At the LAK ΔSCF on r2SCAN geometries level, an O atom (of a hydroxyl; neighbours Zn at 2.05 Å (which has 4 O), In at 2.16 Å (6 O), In at 2.57 Å (6 O); H at 0.968 Å; 0.97 Å from the defect) at interstitial H (charge +1; as a hydroxyl; nearest metals Zn at 2.4 Å, In at 2.6 Å, In at 2.7 Å, Ga at 2.9 Å and In at 3.4 Å) in InGaZnO₄ in a low-density amorphous state at 5.53 g/cm³ (remark: a learned potential made the glass; includes a lasting rearrangement of the glass; without the cell's charged background, about 0.2 eV higher per unit of positive charge) shows an O 1s chemical shift in binding energy, referenced to the average of all O sites in the defect-free film of 1.22 eV.